Simulation summary

We ran GGA-PBEsol on the (11-20) surface of hexagonal CoGeMn (space group P6₃/mmc, hexagonal) (t_film = 4.0 Å) and found that its total magnetic moment per atom is 1.37 μ_B/atom. We ran r2SCAN meta-GGA on the (110) surface of cubic Fe₃Sn (space group Fm-3m, cubic) (t_film = 4.2 Å) and found that its total magnetic moment per atom is 2.08 μ_B/atom.